triclinic C12H12Cl4AuN2 (space group P-1), at 1 GPa
functional: rVV10
mean density of states in a window of roughly ±0.4 eV centred on EF: 0.102 states/eV per atom

Sn3CGe2 (space group Imm2), at 6 GPa
functional: DFT (PBEsol)
atomic volume: 21.9 Å³/atom

Cu2CrBr6 (space group R3)
functional: optPBE-vdW
formation energy per atom: -0.74 eV/atom

orthorhombic Ti2Cl3Br3 (space group Amm2)
functional: rev-vdW-DF2
E_onset (α = 10 μm⁻¹): 0.836 eV
spectral reflectance at 589 nm: 16.38 %
n at 589 nm: 2.336
k at 589 nm: 0.214
n at 193 nm: 1.627
k at 193 nm: 1.143

Ca2In (space group I4/mmm)
functional: DFT (PBEsol)
calculated E_gap: 0.00 eV

NbTaV2C4 (space group C2/m)
functional: DFT (r2SCAN)
mean density of states in a window of roughly ±0.2 eV centred on EF: 0.414 states/eV per atom

orthorhombic Ga3In2P5 (space group Imm2)
functional: mBEEF
hole effective mass (harmonic mean over directions): 0.254 m_0

tetragonal Sc2GeO2 (space group I4/mmm)
functional: BEEF-vdW
calculated E_gap: 0.00 eV

Lu2IrCo (space group P4/mmm), at 2.5 GPa
functional: DFT (PBEsol)
magnetic moment per atom: 0.08 μ_B/atom

orthorhombic Sc4SbS2 (space group Cmcm)
functional: HISS
atomic volume: 20.1 Å³/atom

hexagonal LiLuO2 (space group P6_3/mmc)
functional: hybrid DFT (HSE06)
calculated E_gap: 4.53 eV

tetragonal NbSiSe (space group P4/nmm)
functional: DFT (r2SCAN)
mean density of states in a window of roughly ±0.2 eV centred on EF: 0.391 states/eV per atom